Computed values

| Crystal | Space group | System | Theory | Remark | Result |
|---|---|---|---|---|---|
| Si | Fd-3m, cubic | Ar interstitial at the perfect screw dislocation, Burgers vector 1/2⟨110⟩, line along ⟨110⟩, core structure: glide set, reconstructed with a double period, one defect per 15.4 Å of line | r²SCAN | not checked against measurements | charge transition level ε(+1/0) in the bulk, relative to the VBM 0.21 eV; charge transition level ε(0/-1) in the bulk, relative to the VBM 0.75 eV |
| surface reaction SiH3N(CH3)2(ads) → SiH2N(CH3)2(ads) + H(ads) on Ni/Si-terminated NiSi(111) initially covered with 6.9 Cl adatoms per nm² | - | 1.16 nm² cell | optB88-vdW//rev-vdW-DF2 | the same calculation in rev-vdW-DF2 missed its lab check on clean surfaces' barriers; the surface itself rearranges; the layer rearranges into a higher form than its reference, and a lower one may exist; the clean surface's value is doubtful; it binds differently on the clean surface | ΔE_TS relative to the clean surface (gas-phase reference for both) 1.53 eV |